[r2SCAN] Hf3Pb2C2 in R-3m: volume = 19.0 Å3/atom
[r2SCAN] RhF3 in R-3c, (01-12) surface: surface energy σ = 1.06 J/m2
[r2SCAN] Ba2ThO4 in Pbam: density = 7.01 g cm⁻³, energy above the convex hull of competing phases = -20 meV per atom, atomisation energy per atom = 6.45 eV per atom
[r2SCAN] Hf2AsN2 in P-3m1: shear modulus G = 50 GPa, E-modulus = 135 GPa
[r2SCAN for the defects, against the other code's G0W0 band edges] ScIn7O12 in C2/c: p-type Fermi-level pinning energy relative to the G₀W₀ valence band maximum = 1.32 eV, n-type pinning energy below the G0W0 conduction band minimum = -1.65 eV
[vdW-DF-cx] BaSrAs in R-3m: calculated E_gap = 0.00 eV
[r2SCANh] Sr12PbBi5PtSc5O36 in P1: volume = 13.6 Å3/atom
[r2SCAN] Ir2GaAl (110) in Fm-3m: surface energy σ = 1.50 J/m2